{"formula": "ThCu5Sn", "sg": "Pnma", "xc": "DFT (r2SCAN)", "ρλ along the worst axis [×10⁻¹⁶ Ω m²]": 59.8}
{"formula": "Ag2BaAs2", "sg": "#139", "xc": "DFT (r2SCAN)", "ρλ along the worst axis [×10⁻¹⁶ Ω m²]": 49.2}
{"formula": "AuInZrTe3", "sg": "Cmcm", "xc": "r2SCAN+rVV10", "ρλ along the worst axis [×10⁻¹⁶ Ω m²]": 713}
{"formula": "Y2PtSi3", "sg": "Imm2", "xc": "DFT (r2SCAN)", "ρλ along the worst axis [×10⁻¹⁶ Ω m²]": 23.3}
{"formula": "CoMnY", "sg": "#74", "xc": "DFT (r2SCAN)", "ρλ along the worst axis [×10⁻¹⁶ Ω m²]": 22.1, "spin polarization of the current [%]": 15}
{"formula": "ZnV12Ge3", "sg": "#47", "xc": "DFT (r2SCAN)", "ρλ along the worst axis [×10⁻¹⁶ Ω m²]": 24.0}
{"formula": "Sn2AlAgBa", "sg": "#119", "xc": "DFT (r2SCAN)", "ρλ along the worst axis [×10⁻¹⁶ Ω m²]": 54.3}
{"formula": "GaAu6Ba", "sg": "#166", "xc": "DFT (r2SCAN)", "ρλ along the worst axis [×10⁻¹⁶ Ω m²]": 82.4}
{"formula": "Cu4Sc2As5", "sg": "#139", "xc": "DFT (r2SCAN)", "ρλ along the worst axis [×10⁻¹⁶ Ω m²]": 51.9}
{"formula": "Ti4Rh2S9", "sg": "#165", "xc": "DFT (r2SCAN)", "ρλ along the worst axis [×10⁻¹⁶ Ω m²]": 106}
{"formula": "Al2Mn5B2", "sg": "#64", "xc": "DFT (r2SCAN)", "ρλ along the worst axis [×10⁻¹⁶ Ω m²]": 51.5}
{"formula": "SnZn3Au4La2", "sg": "#115", "xc": "DFT (r2SCAN)", "ρλ along the worst axis [×10⁻¹⁶ Ω m²]": 52.5}